compound  symmetry  case  functional  remark  result
Pd2 Si1  P6̄2m  Hᵢ migration  RPBE on rescaled r2SCAN geometries  not checked against measurements  diffusion barrier in the (001) plane without zero-point correction 0.23 eV; activation energy for migration in the (001) plane including r2SCAN zero-point energy 0.15 eV
HfZrO4  Pc  C on O's site next to N on O's site, polar orthorhombic phase, Hf and Zr in alternate (001) planes, charge +3, on the O site with 2 Hf at 2.04 to 2.13 Å and 1 Zr at 2.17 Å and the O site with 2 Hf at 2.13 to 2.25 Å and 2 Zr at 2.13 to 2.26 Å  DFT (r2SCAN)  such values missed their lab check, which had only other elements  Zr 3d binding energy shift relative to defect-free bulk in the initial-state approximation (single atom 2.6 Å from the defect centre) 0.36 eV; Zr 3d binding energy shift relative to defect-free bulk in the initial-state approximation (single atom 3.0 Å from the defect centre) 0.53 eV; Zr 3d binding energy shift relative to defect-free bulk in the initial-state approximation (single atom 3.6 Å from the defect centre) 0.52 eV
otherwise H-covered Si(001)-2×1 with rebonded SB steps  -  reaction PH3(g) → PH2* + H* (dissociative adsorption; PH2 goes to the Si atom and H to the Ge atom) at two neighbouring rebonded atoms at a step's foot (bare Si and bare Ge), 4.73 nm² cell  RPBE//r2SCAN+rVV10  not checked against measurements  energy of adsorption before reaction, with negative values for bound states -0.82 eV; energy of reaction, from isolated reactants to product -1.79 eV
clean α-Al₂O₃(0001) surface  -  ordered monolayer of the phosphonic acid C12H24F3O3P (R-PO(OH)2 → RPO3H* + H*, R = 12,12,12-trifluorododecyl, H* on a surface anion), packing density 2.56 molecules/nm², 1 per supercell  rev-vdW-DF2  this kind of calculation missed its lab check; such changes were mostly too negative; protons moved, so the layer isn't quite the equation's product; includes a rearrangement of the surface  work function change upon coating (vacuum level shift, no band bending) 0.34 eV
Ti substituting for Si at the (101) twin boundary in C54 TiSi2  -  1.24 solute atoms per nm², with a the shortest axis and c the longest  DFT-PBEsol  not checked against measurements  E_seg (best site, relative to the matching site in bulk TiSi₂, negative if bound) -0.64 eV
amorphous InGaZnO₄ with 6.9 OH groups per square nanometer  -  reaction O-H* + TiCl4 → O-TiCl3* + HCl (first ligand exchange), cell cross-section 1.16 nm² parallel to the surface  RPBE//r2SCAN+rVV10  r2SCAN+rVV10 missed its lab check on barriers; a barrierless path may exist; one patch of a glass that a learned potential made; other bonds change too  barrier height with respect to the start of the path 1.12 eV; transition-state energy relative to the separated reactants 1.29 eV; reverse activation barrier measured from the adsorbed final state 0.56 eV; overall energy barrier including desorption (largest rise from any state to a later one) 1.29 eV
an extra Mo atom in fluorosilicate glass (SiOF) with 7% F  -  charge +3, mean over cells' lowest sites  DFT (r2SCAN)  this method missed its lab check; the glass is a bond-switching model  NN distance around Mo 2.09 Å
initially bare Ir(111), after adsorbing 7.9 F per nm²  -  0.76 nm² cell  r2SCAN+rVV10  from a provisional projection  ⟨ICOHP⟩ of intact Ir–Ir back bonds, before modification, surface Ir sites taking up 1 added F -1.53 eV; back-bond strength as mean ICOHP after modification, intact Ir–Ir bonds of surface Ir bonded to 1 added F -1.45 eV
Li1 Pd1  P6̄m2  r2SCAN-optimized geometry  DFT-PBEsol  -  a-axis ρ₀λ figure of merit in the constant-mean-free-path approximation 8.22 ×10⁻¹⁶ Ω m²; c-axis ρ₀λ figure of merit in the constant-mean-free-path approximation 34.2 ×10⁻¹⁶ Ω m²; resistivity-mean free path product ρλ in the constant-λ approximation (from the orientationally averaged conductivity) 11.0 ×10⁻¹⁶ Ω m²
TaGa3  I4/mmm  r2SCAN structure  HSE06 + Boltzmann transport with a constant mean free path  not checked against measurements  relative resistivity change in a transverse magnetic field (orbital effect, averaged over three axes, B times mean free path of 100 T nm) 3.2 %; relative resistivity change in a transverse magnetic field (orbital effect, averaged over three axes, B times mean free path of 1000 T nm) 79 %; three-axis-averaged longitudinal orbital magnetoresistance at Bλ = 100 T·nm 0.78 %; three-axis-averaged longitudinal orbital magnetoresistance at Bλ = 1000 T·nm 7.0 %
exchange reaction WF₆(g) + Al(CH₃)₂Cl(g) → WClF₅(g) + Al(CH₃)₂F(g)  -  -  ωB97M-V//ωB97X-D3(BJ)  not checked against measurements  ΔrH(298 K) 19.4 kJ mol⁻¹; ΔrG(100 °C, 1 bar) 13.2 kJ mol⁻¹; ΔrG(200 °C, 1 bar) 11.6 kJ mol⁻¹; ΔrG(300 °C, 1 bar) 9.9 kJ mol⁻¹; ΔrG(400 °C, 1 bar) 8.3 kJ mol⁻¹
substitutional N at the O site in a-InGaZnO with In:Ga:Zn = 10:1:1  -  original O-site coordination: 1 Ga + 3 In at 1.86, 2.18, 2.24 and 2.28 Å, respectively  DFT (r2SCAN)  a learned potential made the glass; not checked against measurements, and a related check on crystals missed; one site in one model  trap level Et − Ev (-1/+1) 0.42 eV
H₂O + SiF(OH)₂(CH₂SiH₃) reaction yielding SiH₃(CH₃) + SiF(OH)₃ in water  -  undissociated solutes at 1 mol L⁻¹ in pure water, no explicit solvent molecules  ωB97M-V/SMD//B3LYP-D4  checked against only a few measurements  free-energy change ΔG from reactants to products at 25 °C -90.7 kJ mol⁻¹; reaction energy (electronic, no ZPE or thermal corrections) -76.7 kJ mol⁻¹
rutile SnO2  P42/mnm  Mg on Sn's site, charge -2, no free-carrier scattering, 1e20 defects/cm³, averaged over directions  PBEsol (partly with r2SCAN force constants) + T-matrix and Boltzmann transport  the same calculation in r2SCAN missed its lab check on dopants that give free carriers; the defect's scattering is probably a little low  lattice thermal conductivity at 300 K with a boundary scattering length of 20 nm 9.35 W/(m·K); lattice thermal conductivity at 300 K with a boundary scattering length of 100 nm 16.5 W/(m·K); lattice thermal conductivity at 300 K with a boundary scattering length of 1000 nm 24.8 W/(m·K)
gas-phase ligand exchange SiHCl3 + Al(N(CH3)2)3 → SiHCl2N(CH3)2 + Al(N(CH3)2)2Cl  -  -  transition-state theory with Eckart tunneling on PBE0-D3(BJ)//ωB97X-D3(BJ)  not checked against measurements; overstated, as the saddle lies below the reactants  log10 of the bimolecular rate constant in cm³/(molecule·s) at 100 °C (high-pressure limit) -13.4; log10 of the bimolecular rate constant in cm³/(molecule·s) at 200 °C (high-pressure limit) -13.9; log10 of the bimolecular rate constant in cm³/(molecule·s) at 300 °C (high-pressure limit) -14.2; log10 of the bimolecular rate constant in cm³/(molecule·s) at 400 °C (high-pressure limit) -14.3
Au3 Zr1  Pmmn  with lattice parameters ordered a < b  LAK  not checked against measurements  ballistic conductance per unit area across the (111) plane 0.517 ×10¹⁵ S/m²; ballistic conductance per area, mean over all planes 0.539 ×10¹⁵ S/m²
spinel CuRh2S4  Fd-3m  r2SCAN structure  r2SCAN + spin-orbit coupling  -  mean Fermi velocity vF 1.76 ×10⁵ m/s
Ca4Ni4Ge3  Cmcm  r2SCAN structure, axes a < b < c  r2SCAN + spin-orbit coupling + Boltzmann transport with a constant mean free path  not checked against measurements  relative resistivity change in a transverse magnetic field (orbital effect, averaged over three axes, B times mean free path of 100 T nm) 4.8 %; relative resistivity change in a transverse magnetic field (orbital effect, averaged over three axes, B times mean free path of 1000 T nm) 100 %; three-axis-averaged longitudinal orbital magnetoresistance at Bλ = 100 T·nm 2.9 %; three-axis-averaged longitudinal orbital magnetoresistance at Bλ = 1000 T·nm 30 %
CHCCCH adsorbed on Si-terminated IrSi(011) (axes b < a < c)  -  -  detailed balance with unit sticking on r2SCAN+rVV10//rev-vdW-DF2  the same calculation in rev-vdW-DF2 missed its lab check on binding energies  lg(k_des/s⁻¹) at T = 200 °C -18.2; lg(k_des/s⁻¹) at T = 300 °C -11.8; lg(k_des/s⁻¹) at T = 400 °C -7.3
Si-terminated MoSi₂(101̄1) slab (hexagonal bulk structure) with CNH₂ adsorbed  -  -  optB88-vdW//rev-vdW-DF2  the same calculation in rev-vdW-DF2 missed its lab check  formation energy w.r.t. CH₄(g) + NH₃(g) + H₂(g) 1.32 eV
α-AlF₃(011̄2) decorated with a single added AlF₃ unit  -  ligand transfer F* + GaCl3 → Cl* + GaFCl2, which hands Cl to the added Al atom (originally bonded to 5 F), simulation cell with a 1.92 nm² cross-section parallel to the surface  rev-vdW-DF2//r2SCAN+rVV10  not checked against measurements  energy of adsorption before the reaction step (negative if bound) -1.56 eV; net reaction energy including product desorption, relative to the separated reactants 0.66 eV; ΔE from separated reactants to adsorbed products, prior to desorption -0.60 eV; energy to desorb the gaseous product 1.26 eV
Si-I  -  silicon self-interstitial (Siᵢ), charge +1, spin 1/2, about C3v symmetry, nucleus: Si with 4 Si at 2.35 to 2.38 Å, 3.06 Å from the atom with the most spin, mean of 3 alike  DD-PBE0 on HSE06 geometries  this charge is never the stable one; the isotropic part lacks core polarization  ²⁹Si a_iso -16.1 MHz; ²⁹Si anisotropic HFCC A_aniso (A∥ = A_iso + 2A_aniso) -1.56 MHz
Al1 Rh1  Pm3̄m  randomly distributed Cu_Al substitutional defects, 12% of Al sites, equivalent to 6.1 per 100 total lattice sites  DFT-PBEsol  -  typical dNN(Cu–Cu) 3.35 Å; typical separation of Cu from its nearest Al neighbour 2.92 Å; typical separation of Cu from its nearest Rh neighbour 2.57 Å; typical dNN(Al–Al) 2.96 Å; typical separation of Al from its nearest Rh neighbour 2.53 Å; typical dNN(Rh–Rh) 2.94 Å
(0001) face of beta-Si₃N₄ carrying 6.0 NH₂ sites and 6.0 NH sites per nm²  -  band of the antisymmetric C-H stretch of CH3 bonded to N (the higher in wavenumber of 2 such; one mode per cell) at the reacting site after the step N-H* + Hf(NEtMe)4 → N-Hf(NEtMe)3* + HNEtMe, cell covering 1.5 square nanometres  rev-vdW-DF2  such values missed their lab check in r2SCAN+rVV10; the product may have lower forms  harmonic frequency ω 2977 cm⁻¹
SiO2 on Si(001) (model 3)  -  Si atom (bonded to 1 H at 1.49 Å and 3 Si at 2.31 to 2.36 Å; 0.9 Å into the Si from the interface) in a stack  hybrid DFT (HSE06)  one small model of the interface  IAO partial charge on Si in the ground state 0.04 e
hydrogen–silicon neutral-atom pair in isolation  -  lowest state found, head-on (180° c.m. scattering), c.m. energies  scalar-relativistic PBE0  not checked against measurements  minimum approach distance at an energy of 1 eV 1.037 Å; minimum approach distance at an energy of 3 eV 0.968 Å; minimum approach distance at an energy of 10 eV 0.823 Å; minimum approach distance at an energy of 30 eV 0.630 Å; minimum approach distance at an energy of 100 eV 0.3839 Å; minimum approach distance at an energy of 300 eV 0.2197 Å
amorphous In-Ga-Zn-O (In:Ga:Zn = 4:1:1)  -  Ga atom (with a share of the trapped electrons; neighbours O at 1.94, 1.97, 2.01 and 2.02 Å; nearest metal In at 2.77 Å; 4.69 Å from the defect) at interstitial H (charge -1; as a hydroxyl; nearest metals In at 2.6 Å, In at 2.6 Å, Zn at 2.7 Å, In at 2.8 Å and In at 2.8 Å)  r2SCAN ΔSCF  not checked against measurements; a learned potential made the glass; metals trap two of the electrons, and in HSE06 such forms are almost never as stable as charge +1; without the cell's charged background, about 0.2 eV higher per unit of positive charge  ΔBE(Ga 2p) relative to the Ga mean in the defect-free film -0.02 eV
the Σ3 (111)[1-10] symmetric tilt grain boundary in rock-salt HfN  -  -  DFT (r2SCAN)  not checked against measurements  ideal fracture energy referenced to plain, relaxed crystal surfaces 5.23 J m-2; ideal work of cleavage of the bulk crystal on the GB planes 5.11 J m-2
intermediate minimum on the reaction profile for Si–N scission by OH⁻ in the water-solvated SiBN model cluster Si(OH)₃-NHBH₂  -  3 further explicit waters, etchant at 1 mol/L, associative path; at this point: adduct  B3LYP-D4/C-PCM  -  Si(central)–N(leaving) bond length 1.866 Å
Y-doped m-ZrO₂ (P21/c), 12.5 cat% Y, with 3.12% compensating O vacancies  -  in-plane cell vectors of the polar phase's (001) plane scaled by +2% biaxial strain, own orientation of lowest energy, one special quasi-random Zr₂₈Y₄O₆₂ cell  DFT-PBEsol  not checked against measurements  direction-averaged clamped-strain static permittivity 20.2; εr,⊥ (static, clamped), long axis and twofold axis in the film's plane 22.4; tr(ε∞)/3 5.09; lowest eigenvalue of the clamped static dielectric tensor 17.7; intermediate principal static dielectric constant at constant strain 20.5; highest principal static relative permittivity at constant strain 22.4
zincite (ZnO)  -  copper–nitrogen defect pair (Cu_Zn–N_O), charge 0, spin 1, about C1 symmetry, nucleus: Zn with 1 N at 1.96 Å and 3 O at 1.97 to 2.00 Å, 3.16 Å from the atom with the most spin  DD-PBE0 on HSE06 geometries  -  quadrupole coupling constant of ⁶⁷Zn -10.1 MHz; site spin magnetisation (Voronoi-cell integration) 0.019 electrons
a-ZrO₂  -  one Ar atom, lowest-energy interstitial site of one cell, centre 2.13 Å from the nearest pristine host atom, shortest contact with the host Ar···O 2.62 Å  rev-vdW-DF2 on r2SCAN+rVV10 geometries  not checked against measurements; a learned potential made the glass  energy of solution from the gas phase (negative if energetically favourable) 1.44 eV